Q: What does CCSD(T)//PBE0-D3(BJ) give for the gas-phase reaction Zr(NMe2)3(OtBu) → Zr(NMe2)3(OH) + Me2C=CH2 (remark: not checked against measurements)?
A: The ΔH‡ (298 K), one step is 264.9 kJ/mol.

Q: What does ωB97M-V/SMD//B3LYP-D4 give for F⁻-induced Si–N scission of Si(NHSiH3)(OSiH3)(OH)-NHSiH3 (SiON cluster model) in water (associative attack at 1 molar etchant, with 3 more water molecules included explicitly) (remark: this method missed its lab check; ωB97M-V's Si-N barriers are far below those from measured etch rates)?
A: The Gibbs free energy barrier at 25 °C (largest rise from the reactants or any preceding minimum) is 67.2 kJ/mol, the base-10 logarithm of the per-bond Eyring rate in s⁻¹ at 25 °C and an etchant concentration of 1 mol L⁻¹ is 1.0 and the log10 of the bimolecular Eyring rate constant per bond (L mol⁻¹ s⁻¹, 25 °C, dilute limit) is 1.0.